In2SiS5 [P1]
functional: r²SCAN+rVV10
ρ: 3.54 g/cm³
decomposition energy (negative if stable): 27 meV per atom
crystal binding energy relative to isolated atoms: 3.92 eV atom⁻¹

Ni2IrO5 [Pnna]
functional: r²SCAN+U
ρ: 8.07 g/cm³
decomposition energy (negative if stable): 110 meV per atom
total DOS at the Fermi energy: 0.40 per eV per atom

LuFe3 [R-3m]
functional: DFT (r2SCAN)
ρ: 9.45 g/cm³
decomposition energy (negative if stable): 23 meV per atom
crystal binding energy relative to isolated atoms: 4.63 eV atom⁻¹
total DOS at the Fermi energy: 0.51 per eV per atom

BaCuO2 [C2]
functional: r²SCAN+U
ρ: 5.31 g/cm³

MnInO(AsO4) [P-1]
functional: r²SCAN+U+rVV10
ρ: 5.32 g/cm³
decomposition energy (negative if stable): 21 meV per atom

SrAu4S3 [R-3c]
functional: DFT (r2SCAN)
ρ: 8.88 g/cm³
crystal binding energy relative to isolated atoms: 3.70 eV atom⁻¹
total DOS at the Fermi energy: 0.174 per eV per atom

La4SbO4I [P-1]
functional: r²SCAN+D4
ρ: 6.39 g/cm³
decomposition energy (negative if stable): -50 meV per atom

YCu5O4 [C2/c]
functional: r²SCAN+rVV10
ρ: 6.03 g/cm³
decomposition energy (negative if stable): 48 meV per atom
crystal binding energy relative to isolated atoms: 4.97 eV atom⁻¹